Simulation summary

## amorphous HfO2 with 6.7 OH per nm², then modified (added HCl: 3.3 per nm²), recoil ejection of HfCl(OH2) from the surface, kick along the outward normal to the group fragment of 1 Hf, 1 Cl, 1 O and 2 H as a whole, which has 5 Hf-O bonds to the surface and whose Hf lies 2.37 Å below the highest atom, 1.19 nm² cell at 0 K, one trajectory after a recoil of 11.6 eV, the departing fragment being the kicked atoms with any ligands that hung on them, less any that have broken away
r2SCAN molecular dynamics results
remark: may be off, as the trajectory didn't conserve energy well; a learned potential made the glass
maximum backward pull on the departing fragment: 6.81 eV/Å
fragment rise at F_max: 0.96 Å